rhombohedral Al2B (R-3m, No. 166) was studied in r2SCAN+D3(BJ), where its volume equals 12.4 Å³/atom.
Within r²SCAN, BaSr4Ca (P4/mmm) is found to have a volume of 55.2 Å³/atom.
Within MACE-MPA-0+D3(BJ) (machine-learned potential), cubic TaGaBa2O6 (Fm-3m, No. 225) is found to have a volume of 13.3 Å³/atom.
rhombohedral Ni3W (R-3m, No. 166) was studied in HSE12s (remark: doubtful), where its volume equals 13.0 Å³/atom.
Cs2LiSb (F-43m) was studied in vdW-DF-cx, where its volume equals 36.8 Å³/atom.
Within r²SCAN, orthorhombic ordered Ga0.8Al0.2Sb0.6As0.4 (Imm2, No. 44) is found to have a volume of 26.4 Å³/atom.
Within PET-OMat-S (machine-learned potential), orthorhombic AlZn2SrGe (Fmm2, No. 42) is found to have a volume of 21.0 Å³/atom.
Ti4Al3Ag (I4/mmm) was studied in HSE, where its volume equals 16.2 Å³/atom.
tetragonal InRhHf4 (P4/mmm, No. 123) (+2.4% biaxial strain parallel to (001)) was studied in HSE, where its volume equals 20.7 Å³/atom.
Within PET-OMAD-S (machine-learned potential), SrCaO2 (P4/mmm) is found to have a volume of 15.3 Å³/atom.
monoclinic As4Se5 (P2_1/m, No. 11) (at a pressure of 3 GPa) was studied in MACE-MPA-0+D3(BJ) (machine-learned potential), where its volume equals 24.8 Å³/atom.
monoclinic Sc2La4O9 (Cm, No. 8) was studied in PET-MAD-S 1.6 (machine-learned potential), where its volume equals 16.0 Å³/atom.